Compound & Case & Functional & Remark & Result \\
\hline
V_O with added F near the a-SiO$_2$/a-InGaZnO$_4$ interface & a-InGaZnO$_4$ side of interface 1, d = 3.3 Å & DFT-HSE06 & one site in one model; includes a wider rearrangement of the stack; a lower structure may be missing; not checked against measurements & binding energy (positive if bound) relative to a free F atom (Fermi level at the VBM of amorphous InGaZnO4) 2.08 eV; binding energy (positive if bound) relative to a free F atom (Fermi level at mid-gap of amorphous InGaZnO4) 3.39 eV; binding energy (positive if bound) relative to a free F atom (Fermi level at the CBM of amorphous InGaZnO4) 4.70 eV \\
an O vacancy with added F near the interface of SiO2 on the polar faces of 4H-SiC & 0.9 Å into the amorphous SiO2 from interface 1, the Si face, (0001), of 4H-SiC against SiO2 & HISS & one site in one model; not checked against measurements & binding energy (positive if bound) relative to a free F atom (charge +1 before and after) 7.23 eV; binding energy (positive if bound) relative to a free F atom (charge 0 before and after) 4.10 eV; binding energy (positive if bound) relative to a free F atom (Fermi level at the VBM of 4H-SiC) 5.94 eV; binding energy (positive if bound) relative to a free F atom (Fermi level at mid-gap of 4H-SiC) 5.45 eV \\
N on O's site with added F near the interface of amorphous Al2O3 on amorphous InGaZnO4 & 0.2 Å into the amorphous InGaZnO4 from interface 1 & DFT-r2SCAN & one site in one model; not checked against measurements & binding energy (positive if bound) relative to a free F atom (charge 0 before and after) 2.77 eV; binding energy (positive if bound) relative to a free F atom (charge -1 before and after) 2.67 eV \\
a Ga dangling bond (backed by three As) with added F near the interface of Al2O3 on In0.5Ga0.5As(110) & 0.8 Å into the In0.5Ga0.5As from interface 2, the lower (110) face of In0.5Ga0.5As against Al2O3 & HISS & one site in one model; the site was built around H, so may be tight; a lower structure may be missing; a nearby site is lower; a lower state of another sort isn't counted; not checked against measurements & binding energy (positive if bound) relative to a free F atom (charge 0 before and after) 5.38 eV; binding energy (positive if bound) relative to a free F atom (Fermi level at the VBM of In0.5Ga0.5As) 3.95 eV; binding energy (positive if bound) relative to a free F atom (Fermi level at mid-gap of In0.5Ga0.5As) 4.37 eV; binding energy (positive if bound) relative to a free F atom (Fermi level at the CBM of In0.5Ga0.5As) 4.79 eV \\
near-interfacial (V_O + F) defect in the a-Al$_2$O$_3$/bixbyite In$_2$O$_3$(001) heterostructure & a-Al$_2$O$_3$ side of interface 1, d = 0.1 Å & DFT-HSE06 & one site in one model; a nearby site is lower; a lower state of another sort isn't counted; a lower structure may be missing; not checked against measurements & binding energy (positive if bound) relative to a free F atom (Fermi level at the VBM of bixbyite In2O3) 2.67 eV; binding energy (positive if bound) relative to a free F atom (Fermi level at mid-gap of bixbyite In2O3) 3.97 eV; binding energy (positive if bound) relative to a free F atom (Fermi level at the CBM of bixbyite In2O3) 5.27 eV \\
V_O with added F near the a-Al$_2$O$_3$/a-InGaZn$_4$O$_7$ interface & a-Al$_2$O$_3$ side of interface 2, d = 0.4 Å & DFT-r2SCAN & one site in one model; a nearby site is lower; a lower state of another sort isn't counted; includes a wider rearrangement of the stack; an unsure charge correction; a lower structure may be missing; not checked against measurements & binding energy (positive if bound) relative to a free F atom (Fermi level at the VBM of amorphous InGaZn4O7) 4.12 eV; binding energy (positive if bound) relative to a free F atom (Fermi level at mid-gap of amorphous InGaZn4O7) 4.78 eV; binding energy (positive if bound) relative to a free F atom (Fermi level at the CBM of amorphous InGaZn4O7) 5.44 eV \\
V_O with added F near the a-HfO$_2$/a-In$_2$O$_3$ interface & a-In$_2$O$_3$ side of interface 1, d = 1.3 Å & HISS & one site in one model; a nearby site is lower; a lower state of another sort isn't counted; a lower structure may be missing; not checked against measurements & binding energy (positive if bound) relative to a free F atom (Fermi level at the VBM of amorphous In2O3) 1.98 eV; binding energy (positive if bound) relative to a free F atom (Fermi level at mid-gap of amorphous In2O3) 3.46 eV; binding energy (positive if bound) relative to a free F atom (Fermi level at the CBM of amorphous In2O3) 4.95 eV \\
V_O with added F near the a-HfO$_2$/a-InGa$_3$Zn$_2$O$_8$ interface & a-HfO$_2$ side of interface 1, d = 5.8 Å & HISS & one site in one model; a lower structure may be missing; not checked against measurements & binding energy (positive if bound) relative to a free F atom (Fermi level at the VBM of amorphous InGa3Zn2O8) 1.86 eV; binding energy (positive if bound) relative to a free F atom (Fermi level at mid-gap of amorphous InGa3Zn2O8) 3.76 eV; binding energy (positive if bound) relative to a free F atom (Fermi level at the CBM of amorphous InGa3Zn2O8) 5.67 eV \\
V_O with added F near the a-HfO$_2$/a-InGaZnO$_4$ interface & a-InGaZnO$_4$ side of interface 1, d = 6.3 Å & DFT-HSE06 & one site in one model; not checked against measurements & binding energy (positive if bound) relative to a free F atom (charge +1 before and after) 5.82 eV \\
V_O with added F near the a-Al$_2$O$_3$/a-In$_3$GaZn$_2$O$_8$ interface & a-Al$_2$O$_3$ side of interface 1, d = 0.4 Å & HISS & one site in one model; a lower structure may be missing; not checked against measurements & binding energy (positive if bound) relative to a free F atom (Fermi level at the VBM of amorphous In3GaZn2O8) 1.99 eV; binding energy (positive if bound) relative to a free F atom (Fermi level at mid-gap of amorphous In3GaZn2O8) 3.58 eV; binding energy (positive if bound) relative to a free F atom (Fermi level at the CBM of amorphous In3GaZn2O8) 5.17 eV \\
V_O with added F near the a-HfO$_2$/a-SiO$_2$ interface & a-HfO$_2$ side of interface 1, d = 1.2 Å & DFT-r2SCAN & one site in one model; includes a wider rearrangement of the stack; not checked against measurements & binding energy (positive if bound) relative to a free F atom (charge +1 before and after) 7.03 eV; binding energy (positive if bound) relative to a free F atom (Fermi level at the CBM of amorphous HfO2) 5.56 eV \\
N vacancy with added F near the interface of pseudomorphic Al0.25Ga0.75N on GaN(0001) & 1.6 Å deep in GaN, interface 1, Ga-face (0001) GaN/Al$_{0.25}$Ga$_{0.75}$N & DFT-HSE06 & one site in one model; not checked against measurements & binding energy (positive if bound) relative to a free F atom (charge +2 before and after) 6.21 eV; binding energy (positive if bound) relative to a free F atom (charge +1 before and after) 3.71 eV; binding energy (positive if bound) relative to a free F atom (charge 0 before and after) 4.34 eV; binding energy (positive if bound) relative to a free F atom (Fermi level at the VBM of GaN) 5.71 eV; binding energy (positive if bound) relative to a free F atom (Fermi level at mid-gap of GaN) 5.01 eV; binding energy (positive if bound) relative to a free F atom (Fermi level at the CBM of GaN) 4.28 eV \\
O vacancy with added F near the interface of La-doped HfO2/SiO2 on Si(001) & 0.2 Å into the amorphous HfO2 from interface 2, the first interface of SiO2 with HfO2 & DFT-HSE06 & one site in one model; not checked against measurements & binding energy (positive if bound) relative to a free F atom (charge +1 before and after) 6.33 eV \\
O vacancy with added F near the interface of orthorhombic Hf0.5Zr0.5O2(100) on amorphous SiO2 & orthorhombic Hf$_{0.5}$Zr$_{0.5}$O$_2$ side, distance to interface 1 = 0.3 Å & HISS & one site in one model; not checked against measurements & binding energy (positive if bound) relative to a free F atom (charge +1 before and after) 7.11 eV; binding energy (positive if bound) relative to a free F atom (charge 0 before and after) 4.22 eV; binding energy (positive if bound) relative to a free F atom (charge -1 before and after) 3.44 eV; binding energy (positive if bound) relative to a free F atom (Fermi level at the VBM of orthorhombic Hf0.5Zr0.5O2) 1.80 eV; binding energy (positive if bound) relative to a free F atom (Fermi level at mid-gap of orthorhombic Hf0.5Zr0.5O2) 5.02 eV; binding energy (positive if bound) relative to a free F atom (Fermi level at the CBM of orthorhombic Hf0.5Zr0.5O2) 3.06 eV \\
regular Si-Si bond with added F near the interface of SiO2 on Si(001) & a-SiO$_2$ side of interface 2, d = 0.2 Å & DFT-HSE06 & one site in one model; not checked against measurements & binding energy (positive if bound) relative to a free F atom (Fermi level at the VBM of Si) 4.07 eV; binding energy (positive if bound) relative to a free F atom (Fermi level at mid-gap of Si) 3.51 eV \\
an O vacancy with added F near the interface of amorphous HfO2 on amorphous In3GaZn2O8 & 0.5 Å into the amorphous In3GaZn2O8 from interface 2 & HISS & one site in one model; the defect moves or rebonds away from this site; a lower structure may be missing; not checked against measurements & binding energy (positive if bound) relative to a free F atom (Fermi level at the VBM of amorphous In3GaZn2O8) 1.82 eV; binding energy (positive if bound) relative to a free F atom (Fermi level at mid-gap of amorphous In3GaZn2O8) 3.42 eV; binding energy (positive if bound) relative to a free F atom (Fermi level at the CBM of amorphous In3GaZn2O8) 5.01 eV \\